Density: theory against experiment

Sr6(BP4O16)(PO4) (I-4c2). Calculations give 3.69 g/cm³ with DFT-r2SCAN. Experiment gives 3.691 g/cm³ (tetragonal, powder, X-ray density) and 3.683 g/cm³ (tetragonal, X-ray density).

CoSbS (Pca21). Calculations give 7.17 g/cm³ with r2SCAN+rVV10, 7.161 g/cm³ with DFT-HSE06 and 7.09 g/cm³ with DFT-r2SCAN. Measurements give 7.02 g/cm³ (willyamite).

Cs2UCl6 (P-3m1). Calculations give 4.16 g/cm³ with r2SCAN+rVV10, 4.134 g/cm³ with DFT-PBEsol and 3.95 g/cm³ with r2SCAN+U. Experiment gives 4.01 g/cm³ and 4.04 g/cm³ (x-rays).

barbosalite (Fe3(PO4)2(OH)2). Calculations give 3.63 g/cm³ with r2SCAN+U. Measurements give 3.6 g/cm³ (barbosalite, natural mineral, minor Mn).

claudetite (As2O3) (P21/c). Calculations give 4.31 g/cm³ with HSE06+D3, 4.189 g/cm³ with PBE+D3(BJ), 4.38 g/cm³ with DFT (LDA), 4.23 g/cm³ with r2SCAN+D4 and 4.29 g/cm³ with r2SCAN+rVV10. In the lab it is 4020 kg/m³, or 4.02 g/cm³ (monoclinic (claudetite II)).

MgB9N (R-3m). Calculations give 2.62 g/cm³ with DFT-HSE06 and 2.6 g/cm³ with DFT-r2SCAN. In the lab it is 2.57 g/cm³ (trigonal, X-ray density from lattice parameters).

B3N3H6Cl6 (Pnma). Calculations give 1.96 g/cm³ with r2SCAN+rVV10. Measurements give 1.87 g/cm³ (single crystal).

hexagonal BiPO4 (P3121). Calculations give 5.32 g/cm³ with DFT-PBE, 5.47 g/cm³ with DFT-HSE06, 5.59 g/cm³ with r2SCAN+rVV10 and 5.51 g/cm³ with DFT-r2SCAN. Measurements give 5.534 g/cm³ (ximengite, X-ray).

NiSi2 (Fm-3m). Calculations give 4.968 g/cm³ with DFT (LDA), 4.873 g/cm³ with DFT-PBEsol, 4.92 g/cm³ with revTPSS, 4.727 g/cm³ with DFT-PBE and 4.89 g/cm³ with DFT-r2SCAN. Experiment gives 4.859 g/cm³ (C1, X-ray), 4.8 g/cm³ (cubic, calculated from X-ray lattice constants) and 4.83 g/cm³ (cubic, 298 K).

AgP2 (P21/c). Calculations give 4.94 g/cm³ with DFT-HSE06, 4.97 g/cm³ with r2SCANh, 5.146 g/cm³ with DFT-PBEsol, 4.96 g/cm³ with DFT-r2SCAN and 4.873 g/cm³ with DFT-PBE. Experiment gives 5.01 g/cm³.

Ce2S3 (Pnma). Calculations give 5.669 g/cm³ with DFT-PBEsol. Measurements give 4.99 g/cm³ (α, x-ray) and 4.95 g/cm³ (α, pycnometry).

zircon-type ThGeO4. Calculations give 7.09 g/cm³ with DFT-r2SCAN, 6.95 g/cm³ with DFT-PBE, 7.14 g/cm³ with r2SCAN+rVV10, 7.13 g/cm³ with DFT-HSE06 and 7.27 g/cm³ with HSEsol. Experiment gives 7.08 g/cm³ (zircon (β), directly measured density) and 7.16 g/cm³ (zircon (β), X-ray density).